Calculated properties

We ran LAK on r2SCAN geometries on an In atom (bonded to 5 O and 1 H; to 5 O without the defect; 1.87 Å from the defect) at interstitial H (charge -1; as H on metal; nearest metals Zn at 1.7 Å, In at 1.9 Å, Zn at 2.6 Å, Ga at 2.8 Å and Ga at 3.0 Å) in melt-quenched amorphous InGaZnO4 (quench rate 270 K/ps) (remark: such values missed their lab check, which had only other elements; a learned potential made the glass; usually not the lowest form at this charge) and found that its ¹¹⁵In NQCC (C_Q) is 202 MHz.